Simulation summary

LAK on r²SCAN geometries predicts that an H atom (neighbours Zn at 1.69 Å (which has 4 O), In at 1.94 Å (5 O); nearest O at 2.39 and 2.48 Å) at an O vacancy holding one H (charge 0; as H on metal; the missing O was bonded to 1 In, 1 Ga and 1 Zn; nearest metals Zn at 1.7 Å, In at 2.1 Å, Ga at 2.5 Å, Zn at 3.2 Å and Zn at 3.5 Å) in amorphous InGaZnO<sub>4</sub> cooled from the melt at 270 K/ps (remark: not checked against measurements; a learned potential made the glass; this form is never the stable one in HSE06) has an A<sub>iso</sub>(¹H) of 8.5 MHz, a ¹H hyperfine coupling tensor principal component (smallest in magnitude) of 7.6 MHz, an intermediate-magnitude principal value of the ¹H hyperfine tensor of 7.7 MHz and a ¹H hyperfine coupling tensor principal component (largest in magnitude) of 10.2 MHz.
HSE06 on r²SCAN geometries predicts that an H atom (neighbours Ga at 1.59 Å (which has 4 O); nearest O at 2.53 and 2.57 Å) at an O vacancy holding one H (charge 0; as H on metal; the missing O was bonded to 3 Ga; nearest metals Ga at 1.6 Å, Ga at 1.7 Å, Ga at 1.9 Å, Zn at 3.2 Å and Ga at 3.3 Å) in amorphous Ga-Zn-O with Ga:Zn = 5:1 (remark: not checked against measurements; a learned potential made the glass; this form is never the stable one in HSE06) has an A<sub>iso</sub>(¹H) of 12.4 MHz, a ¹H hyperfine coupling tensor principal component (smallest in magnitude) of 10.0 MHz, an intermediate-magnitude principal value of the ¹H hyperfine tensor of 10.1 MHz and a ¹H hyperfine coupling tensor principal component (largest in magnitude) of 17.0 MHz.